Simulation summary

At the transition-state theory on r2SCAN+rVV10 level, the reaction SiH2Cl2(g) → SiHCl2* + H* (dissociative adsorption) at the two atoms of one dimer (bare Si and bare Si) on clean Si(001)-2×1, calculated in a cell of four dimers (1.18 nm² cell) (remark: this method missed its lab check on barriers; a barrierless path may exist) shows a log10 of the reaction rate per free site in s⁻¹ from the gas at 1 Torr and 400 °C of 1.9, a log10 of the reaction rate per free site in s⁻¹ from the gas at 1 Torr and 600 °C of 1.9, a log10 of the reaction rate per free site in s⁻¹ from the gas at 1 Torr and 800 °C of 1.9, a log10 of the reaction rate per free site in s⁻¹ from the gas at 1 Torr and 1000 °C of 2.0, a log k (base 10, s⁻¹) referenced to the adsorbed state, T = 400 °C of 10.1 and a log k (base 10, s⁻¹) referenced to the adsorbed state, T = 600 °C of 10.6.
At the PBEsol level, the band of the O-H stretch of hydrogen-bonded OH bonded to Hf and Si (one mode per cell) at the reacting site after the step O-H* + HfCl4 → O-HfCl3* + HCl on Q³ α-cristobalite SiO₂(101) surface (4.9 SiOH nm⁻²) (cell area 1.6 nm²) (remark: such values missed their lab check in r2SCAN+rVV10; the product may have lower forms) shows a harmonic vibrational frequency of 3267 cm^-1.
At the r²SCAN level, an O atom (bonded to 2 In and 1 Ga; 3.89 Å from the defect) at an O vacancy (charge +2; the missing O was bonded to 3 In; nearest metals In at 2.3 Å, In at 2.5 Å, In at 2.7 Å, Ga at 3.2 Å and Ga at 3.6 Å) in amorphous InGaZnO4 of low density (4.75 g/cm³) (remark: such values missed their lab check; a learned potential made the glass) shows an oxygen-17 quadrupolar coupling C_Q of 4.58 MHz and a quadrupolar asymmetry of 0.09.
At the ωB97M-V//ωB97X-D3(BJ) level, electron-impact ion-pair formation from gas-phase GeH(CF₃) yielding GeH⁺ and CF₃⁻ (remark: not checked against measurements) shows an Eth (thermochemical, 0 K) of 8.58 eV.
According to r²SCAN, C at the coincidence interface of Ir(111) with β-Si3N4(0001) (most stable site, one solute atom per 1.60 nm², matched at 25:3 surface cells, rotated by 30°, Si3N4 strained by 3.2% and 3.2%) (remark: an idealized interface, with no sites tried inside the Si3N4) has a nearest N neighbour distance from the C solute of 1.27 Å, a net atomic charge of the C solute (Bader) of 0.36 e and a C solute Voronoi volume of 9.0 Å3.
At the HSE06 level, O at an interstitial site in amorphous In-Ga-Zn oxide (In:Ga:Zn = 1:4:1 at. ratio) (at a site where it rests at charge 0 as a peroxide ion, with O bonded to In at 2.17 Å, In at 2.23 Å, and O bonded to Ga at 1.93 Å, Ga at 2.02 Å) (remark: a learned potential made the glass; not checked against measurements, and a related check on crystals missed; a single hole may be bound too weakly; one site in one model) shows a charge-state transition level (1-/0) under the CBM of 0.79 eV, a charge-state transition level (2-/1-) under the CBM of 1.44 eV, a charge-state transition level (1-/0) referenced to the VBM of 2.08 eV and a charge-state transition level (2-/1-) referenced to the VBM of 1.43 eV.
According to optB88-vdW//r2SCAN+rVV10, the reaction NH2* + aniline → NHPh* + NH3 on AlN(0001) with a mixed 3:1 NH₂:NH₃ termination, one group on every top Al atom (1.00 nm² supercell) (remark: not checked against measurements; other bonds change too; the polar slab has an unscreened field) has a net reaction energy with reactants and products at infinite separation of 0.31 eV and a desorption energy E_des of the gas-phase product of 0.36 eV.
According to rev-vdW-DF2//r2SCAN+rVV10, the ligand transfer Cl* + HCOOH → HCOO* + HCl, which hands HCOO to a top Mg atom (originally bonded to 5 Cl) on (10-14) MgCl₂ (1.56 nm² surface cell) (remark: r2SCAN+rVV10 missed its lab check on barriers; a lower path may exist) has an energy barrier from the adsorbed state of 0.72 eV, a TS energy relative to separated reactants of -0.24 eV, a reverse activation barrier relative to the adsorbed products of 0.03 eV and an overall activation energy with desorption included, taken as the largest climb from any state to a later one of 0.99 eV.